platinum(IV) sulfide (PtS₂) (P-3m1, No. 164) was studied in PBE+D3(BJ), where its B_0 equals 62 GPa.
Within DFT-PBE, Ge₇Sn (P-43m, No. 215) (at the lattice parameters of SnSi₇) is found to have a B_0 of 101 GPa.